Computed values

We ran r²SCAN+U on WMoI2Br4 [C2/m] and found that its ΔHf is -0.62 eV atom⁻¹.

When h-lithium tetrahydridoborate is calculated with GGA-PBE, the V/N is 9.4 A^3/atom.